Pt8GeSi7 (Pm) (-1.2% biaxial strain in the (001) plane) was studied in PBE, where its first-shell Si bond distance (max.) equals 2.936 angstrom and its (001) out-of-plane strain equals 1.270 %.